{"formula": "thortveitite-type Mg2As2O7", "sg": "C2/m", "case": "(110) surface, 5.2 Å film", "xc": "HSE06@PBE", "IP [eV]": 9.1}
{"formula": "GaSe", "case": "2D sheet", "xc": "PBEsol", "IP [eV]": 5.3}